[DFT (PBEsol)] barium zinc selenide BaZnSe2 (space group P4_2/m): bulk modulus B0 = 26 GPa
[r2SCAN+D3(BJ)] Br4I3Cl (space group Imm2): bulk modulus B0 = 10 GPa
[PET-OMat-S (machine-learned potential)] lanthanum nickel silicide LaNi4Si2 (space group I4/mcm): bulk modulus B0 = 144 GPa
[DFT (PBEsol)] Ag2GaBS4 (space group I-4): bulk modulus B0 = 86 GPa
[DFT (PBEsol)] PdNi2Sn4 intermetallic (space group C2/m): bulk modulus B0 = 114 GPa
[DFT (PBEsol)] Co4PtNi intermetallic (space group Pmm2): bulk modulus B0 = 242 GPa
[DFT (PBEsol)] Sr2PtIn6 (space group P-3m1): bulk modulus B0 = 54 GPa
[MACE-MPA-0 (machine-learned potential)] Zn3PbSe4 (space group Pm-3m): bulk modulus B0 = 63 GPa
[EAM (force field)] Ag3Cu2 intermetallic (space group P4/mmm): bulk modulus B0 = 124 GPa
[PET-MAD-S 1.6 (machine-learned potential)] Zn2InAsN4 (space group Pmn21): bulk modulus B0 = 160 GPa
[PET-OMat-S (machine-learned potential)] Cd4Au4In3Sn intermetallic (space group P-43m): bulk modulus B0 = 60 GPa
[PET-OMAD-S+D3(BJ) (machine-learned potential)] hexagonal CdSe: bulk modulus B0 = 56 GPa; vs expt.: bulk modulus = 55 GPa
[PET-MAD-S 1.6 (machine-learned potential)] Sc3AsSe (space group P2_1/m): bulk modulus B0 = 72 GPa
[SevenNet-l3i5 (machine-learned potential)] Ta2NbGa2 intermetallic (space group P4/mbm): bulk modulus B0 = 184 GPa
[DFT (PBEsol)] CdHg4S2Se3 (space group I-4m2): bulk modulus B0 = 55 GPa
[DFT (r2SCAN)] Zr2RhCo intermetallic (space group Cmcm): bulk modulus B0 = 163 GPa
[PET-MAD-S 1.6 (machine-learned potential)] LaInPo2 (space group Amm2): bulk modulus B0 = 44 GPa
[DFT (r2SCAN)] strontium vanadium aluminum sulfide SrVAlS4 (space group P4/nbm): bulk modulus B0 = 38 GPa
[DFT (r2SCAN)] MgHgZn2Se2S2 (space group Cm): bulk modulus B0 = 60 GPa
[DFT (PBEsol)] sodium rhodium fluoride NaRhF6 (space group Fm-3m): bulk modulus B0 = 20 GPa
[DFT (r2SCAN)] HfTiZr6Pd4 (space group I4mm): bulk modulus B0 = 133 GPa
[PET-OMat-S (machine-learned potential)] Mo2W2PdPt7 intermetallic (space group Pmm2): bulk modulus B0 = 264 GPa
[PET-MAD-S 1.6 (machine-learned potential)] PdPtSn4 (space group P4/mmm): bulk modulus B0 = 80 GPa
[DFT (PBEsol)] In2Si2O7 (space group Fd-3m): bulk modulus B0 = 248 GPa